First-principles data

[r²SCAN+rVV10] AlMe3 adsorbed on amorphous SiO2 with 4.1 F per nm², non-dissociative adsorption, θ = 0.69 nm⁻² (remark: not checked against measurements; one small patch, and a learned potential made the glass; counts from the monomer, though the vapour can be largely dimers; the surface is metastable, as it has a lower form; at best metastable, as a reacted form is lower in r2SCAN+rVV10): adsorption energy E_ads (negative = exothermic) = -0.59 eV